## BaY2Si3O10 [P4/mmm]
r2SCAN, of the electrons alone, at long wavelengths results
refractive index n: 1.937
optical anisotropy Δn: 0.036

## BaSnS$_2$ [P2$_1$/c]
HSE results
theoretical min. direct gap: 2.56 eV
measured: band gap 2.4 eV (monoclinic)

## BaRhGe [P4/nmm]
r²SCAN results
ΔH$_f$: -0.76 eV atom⁻¹

## LiAlTi$_2$N$_4$ [P2/m]
r²SCAN results
cell volume per atom: 9.0 Å³/atom